Computed values

formula	space group	functional	mean Bader charge on rubidium atoms [e]	mean Bader charge on europium atoms [e]	mean Bader charge on chlorine atoms [e]
RbEuCl3	Pnma, orthorhombic	r2SCAN+rVV10	0.87	1.58	-0.82